First-principles data

Crystal	Case	Theory	Remark	Forward activation barrier from the adsorbed reactant [eV]
reaction Ru(cyclo[C(CH2CH3)CCHCHCH])(EtCp)* → Ru(EtCp)* + cyclo[C(CH2CH3)CCHCHCH]* on Ru(10-15)	-	rev-vdW-DF2	this method missed its lab check; the barrier may be too low, as DFT didn't follow the whole path	1.07
CH3I* dissociation to CH3* + I* on the TiN(100) surface exposing both N and Ti	-	RPBE//rev-vdW-DF2	the reactant is unbound in this method, so this means little	0.36
dissociation step *Rh(C2H4)2 → *Rh(C2H4) + *C2H4 on the (211) facet of Rh	-	rev-vdW-DF2	this method missed its lab check; a pose with a barely broken bond is lower; the barrier may be too low, as DFT didn't follow the whole path; an earlier saddle may be higher	0.43
on Ir(211), the step BH2OC(CH3)(CHC(CH3)(O))(a) → acac(a) + BH2(a)	acac: acetylacetonate	r2SCAN+rVV10//rev-vdW-DF2	the same calculation in rev-vdW-DF2 missed its lab check; a bond is so stretched that an adsorbate may be little more than its pieces; the barrier may be far too high, as the path may not begin at the reactant's lowest pose; the saddle is mainly another motion than the bond's breaking; further bonds break past the saddle	0.79